When K3GeTe3 [C2/c] is calculated with G₀W₀@r2SCAN (with r2SCAN's spin-orbit coupling added), the calculated G0W0+SOC direct–fundamental gap difference is 0.01 eV.
When BiSb3S6 [P21/m] is calculated with G₀W₀@r2SCAN (with r2SCAN's spin-orbit coupling added), the calculated G0W0+SOC direct–fundamental gap difference is 0.09 eV.
When InP (indium phosphide) is calculated with G₀W₀@r2SCAN (with r2SCAN's spin-orbit coupling added), the calculated G0W0+SOC direct–fundamental gap difference is 0.00 eV.
We ran G₀W₀@r2SCAN (with r2SCAN's spin-orbit coupling added) on half-Heusler TiPtGe [F-43m] and found that its calculated G0W0+SOC direct–fundamental gap difference is 0.94 eV.